DFT results

With r2SCAN+rVV10, we obtain for wz-GaN with a cation-site Sc concentration of 33.3% ((0001) film at -3% biaxial strain, one quasi-random Ga32Sc16N48 cell) (remark: not checked against measurements) a longitudinal wave velocity along the c axis at constant electric displacement of 7.75 km s⁻¹.

With ωB97M-V//ωB97X-D3(BJ), we obtain for the gas-phase dissociation TaCl4(NEt2)⁻ → TaCl4 + NEt2⁻ (remark: not checked against measurements) an energy change on dissociation at 0 K of 4.66 eV.

Calculations on H loss from adsorbed cyclopentadienyl to give cyclo[CCHCHCHCH]* and H* on Si-terminated NbSi2(10-12) with rev-vdW-DF2 yield a r(C···H) of the scissile bond in the transition structure of 1.53 angstrom, a ν_imag of the transition state (magnitude, slab frozen) of 1019 1/cm, a net QTAIM charge on the adsorbate in the transition state of -1.00 e and a zero-point energy correction to the forward activation energy of -0.16 eV.

With RPBE, we obtain for epitaxial Ti strained to the in-plane lattice of Ag(100) (remark: the same calculation in r2SCAN+rVV10 missed its lab check on wetting) an energy cost per film atom of growing monolayer 1 from strain-free bulk metal (negative when wetting is favoured) of 0.91 eV, an energy cost per atom of growing monolayer 2 from strain-free bulk metal of -0.57 eV, an energy cost per atom of growing monolayer 3 from strain-free bulk metal of 0.16 eV, a γ(1 ML/substrate) − γ(bare substrate), with μ_metal = E_bulk of 1.65 J m-2, an adsorption energy per atom of the first monolayer, free-atom reference (positive = exothermic) of 3.90 eV and an E_buried − E_overlayer per film atom, for the first monolayer under the top substrate layer of -0.76 eV.

With r2SCAN+rVV10, we obtain for BCl3 adsorbed on bare AlN(10-10) (coverage 1.08 per nm², intact) (remark: at best metastable, as a reacted form is lower in r2SCAN+rVV10) a net Bader charge of the adsorbate of -0.07 e and a VL shift upon adsorption of -0.72 eV.

With DFT (r2SCAN), we obtain for an O atom (bonded to 3 In; 3.28 Å from the defect) at an O vacancy holding one H (charge +1; as H on metal; the missing O was bonded to 3 In; nearest metals In at 2.2 Å, In at 2.2 Å, In at 3.0 Å, Zn at 3.2 Å and In at 3.7 Å) in underdense amorphous InGaZnO4 of density 4.75 g/cm³ (remark: such values missed their lab check; a learned potential made the glass; the sign means little, as η is near 1) a ¹⁷O quadrupole coupling C_Q (eQV_zz/h) of -4.03 MHz and a quadrupolar asymmetry of 0.96.

With DFT (r2SCAN), we obtain for an H atom (of a hydroxyl; nearest O at 1.012 and 1.64 Å; its O has In at 2.14 Å (which has 5 O), Zn at 2.46 Å (5 O), In at 2.48 Å (6 O), In at 2.52 Å (6 O)) at interstitial H (charge -1; as a hydroxyl; nearest metals In at 2.6 Å, In at 2.7 Å, In at 2.8 Å, In at 2.9 Å and In at 2.9 Å) in amorphous indium-zinc oxide (5:1 In:Zn) (remark: such values missed their lab check, which had only other elements; a learned potential made the glass; it may ionize in a larger cell; metals trap two of the electrons, and in HSE06 such forms are almost never as stable as charge +1; includes a lasting rearrangement of the glass) a nuclear quadrupole coupling constant C_Q of ²H of 0.168 MHz and a quadrupolar asymmetry of 0.07.

Calculations on the gas-phase reaction CrO2(OiPr)2 → CrO2H(OiPr) + Me2CO with CCSD(T)//PBE0-D3(BJ) (remark: not checked against measurements) yield an enthalpy of activation at 298 K (one step) of 178.5 kJ/mol.

Calculations on bis(ethylbenzene)molybdenum adsorbed on a full inhibitor layer of acetylacetone (enol) (bound by Hacac → C5H7O2* + ½ H2; 2.7 per nm²) on clean W(110) (1.48 nm² cell, gas at 10 Pa) with transition-state theory on rev-vdW-DF2//r2SCAN+rVV10 (remark: not checked against measurements; with estimated vibrations) yield a log10 θ_mol,eq (fractional, non-reactive) at 250 °C of -9.1.

With HSE06 on r2SCAN geometries, we obtain for substitutional Ge on the Si site at the 30° Shockley partial dislocation in Si (space group Fd-3m) (Burgers vector 1/6⟨112⟩, line along ⟨110⟩, glide plane (111), core structure: glide set, with its core atoms paired along the line, one defect per 15.4 Å of line) (remark: the same calculation in r2SCAN missed its lab check) a dislocation binding energy for a Fermi level 0.16 eV above the valence band maximum, positive if attractive of 0.06 eV and a dislocation binding energy for a Fermi level 1.11 eV above the valence band maximum, positive if attractive of 0.06 eV.

Calculations on tetragonal (P42/nmc) HfO2 doped with 6.25 at.% Si (cation basis) (clamped to the polar phase's (111) plane at +1% biaxial strain, in its own lowest orientation, one quasi-random Hf30Si2O64 cell) with r2SCAN+rVV10 (remark: the tetragonal cell is distorted, and is tetragonal only on average) yield a Si effective coordination number of 4.0, a mean bond length of silicon atoms of 1.668 angstrom, a Hf effective coordination number of 6.4, a mean bond length of hafnium atoms of 2.118 angstrom, an O effective coordination number of 3.0 and a mean bond length of oxygen atoms of 2.059 angstrom.

With DFT (r2SCAN), we obtain for substitutional Cl on the C site (Cl_C) in 4H-CSi (space group P63mc) (4H polytype, charge -1, on the C site with 4 Si at 1.88 to 1.90 Å) (remark: such values missed their lab check; the frozen core may make Si's shifts 10 to 20% too large) an initial-state Si 2p core-level binding-energy shift relative to the perfect crystal, averaged over 2 atoms 2.2 Å from the defect center of 0.70 eV, a Si 2p binding energy shift from the defect-free crystal in the initial-state approximation, for one atom 2.6 Å from the defect centre (lower value of 2 site types at this distance) of -1.02 eV and an initial-state Si 2p core-level binding energy shift relative to the pristine crystal for an atom 2.6 Å from the defect center (higher value of 2 inequivalent site types at that distance) of -0.88 eV.

Calculations on an O vacancy (charge +1; the missing O was bonded to 1 In and 3 Zn; nearest metals Zn at 1.7 Å, Zn at 2.3 Å, Zn at 2.4 Å, In at 2.6 Å and Zn at 3.3 Å) in amorphous In-Zn oxide (In:Zn = 1:5) with LAK on r2SCAN geometries (remark: not checked against measurements; a learned potential made the glass; this form is never the stable one in HSE06) yield a second-moment width √M2 of the full In, Ga and H ESR hyperfine envelope of 9.1 mT, a standard deviation of the complete electron paramagnetic resonance line shape from hyperfine coupling to all indium, gallium and hydrogen nuclei but the single largest contributor of 3.8 mT and an effective fraction of the ~150-atom cell over which the spin is delocalised (participation ratio) of 0.057.

With DFT (r2SCAN), we obtain for polar orthorhombic (Pca21) Hf0.5Zr0.5O2 with La on 6.25% of the cation sites and compensating vacancies on 1.56% of the O sites ((111) film at -1% biaxial strain, one quasi-random Hf15Zr15La2O63 cell) (remark: not checked against measurements) a cell parameter a of 5.271 angstrom, a unit-cell edge b of 5.063 angstrom and a c-axis length of 5.117 angstrom.

Calculations on the reaction CHCO* → CH* + CO* on Ru(10-15) with rev-vdW-DF2 (remark: this method missed its lab check) yield an activation energy (Ea) relative to the adsorbed reactant state of 0.59 eV.

Calculations on one N2 molecule in amorphous phase of Al2O3 (at one cell's bottleneck, in a ring of 5 Al and 5 O atoms, centred 0.79 Å from the nearest atom of the undisturbed glass, closest contact N to Al 2.18 Å) with transition-state theory on r2SCAN+rVV10 (remark: not checked against measurements; a learned potential made the glass; bonds of the glass change; for the intact gas, which may also react with the glass; a lower path may be missing; uncertain by an order of magnitude or more; a real film may be far more permeable) yield a cell-specific log10 permeability (mol/(m s Pa), dilute gas, T = 25 °C) of -105.1, a cell-specific log10 permeability (mol/(m s Pa), dilute gas, T = 200 °C) of -72.0 and a cell-specific log10 permeability (mol/(m s Pa), dilute gas, T = 400 °C) of -55.2.